Computed values

With HSE06, we obtain for Cu3Pd3Cr(0001) surface [P6_3/m] (film 6.6 angstroms in thickness) (remark: not the ground state; doubtful: the cells may be in different spin or electronic states, so their differences needn't come from the stated change) a net moment of 0.60 μB/atom. With rVV10, we obtain for a mercury atom occupying an indium lattice site (6-fold site) in hexagonal ZIS [P-3m1] (site fraction 1/12) (remark: doubtful: the moment doesn't fit the electron count, so bands are partly filled on this k-mesh) a net spin moment of the cell of 0.740 μB and a largest spin moment on one atom of 0.102 μB. Calculations on Mn substituting for Ir in TiIrCoAl [F-43m] (1 in 8) with r2SCAN (remark: doubtful) yield a density of states within about 0.4 eV of the Fermi level of 0.286 states/eV per atom, a spin polarisation near the Fermi level of 88.81 %, a net spin moment of the cell of 6 μB and a largest spin moment on one atom of 1.237 μB. With PBEsol, we obtain for Ba4SbTe2Br [I4/mmm] a hole mass (harmonic mean over directions) of 0.322 m_e, a shear modulus (Hill average) of 16.34 GPa, a Young's modulus (Hill average) of 41.25 GPa, an elastic constant C11 of 75.69 GPa and an elastic constant C12 of 7.98 GPa. Calculations on Fe substituting for V (next to 4 Mo, 4 Pd and 6 V) in V3Mo2Pd [P4/mmm] (1 in 12) with r2SCAN yield a lattice constant a of 3.076 Å, a lattice constant c of 9.091 Å, a mean distance from the doped site to its 14 nearest neighbours of 2.834 Å and a change in volume per atom of -0.022 %. With HSE06, we obtain for Pt4Sr2Si3(100) surface [I-4m2] (film 8.3 angstroms in thickness) a density of states within about 0.2 eV of the Fermi level of 0.437 states/eV per atom. With MS2, we obtain for Ti substituting for Ca in CaPd6Bi [P4/mmm] (1 in 4) a density of states within about 0.4 eV of the Fermi level of 0.526 states/eV per atom. With r2SCAN, we obtain for a neutral gold monovacancy (site 1 of 3) in Al3AgAu4Ca2 [P-4m2] (30-atom simulation cell) a mean outward shift of the defect site's first shell of neighbours of -0.260 Å and a largest shift of a host atom of 0.282 Å. With r2SCAN, we obtain for Ni3FeP2(110) surface [C2/c] (film 13.5 angstroms in thickness) a density of states within about 0.2 eV of the Fermi level of 0.413 states/eV per atom. With r²SCAN+SOC, we obtain for ZnHf4N2 [P2_1/m] a density of states within about 0.4 eV of the Fermi level of 0.298 states/eV per atom. Calculations on VTi3N2 [Imma] with r2SCAN yield a mean distance from V to its 3 nearest neighbours of 2.013 Å. With PET-MAD-S 1.6 (machine-learned potential), we obtain for B4NP2As(010) surface [Cm] (film 4.6 angstroms in thickness) a surface energy of 1.01 J/m2.